DFT results

| Formula | System | Functional | Remark | Energy relative to AbBcA BcAaB stacking [meV per unit cell] |
|---|---|---|---|---|
| a bilayer of α-In2Se3-type Ga2S3 (fourfold side up) on α-In2Se3-type Ga2S3 (fourfold side down) in AbBcA AbCcA stacking | sites lettered from the bottom, anions in capitals | HSE06-D3(BJ) on r²SCAN+rVV10 geometries | not checked against measurements; sensitive to the layer spacing, which this method didn't relax | 105.93 |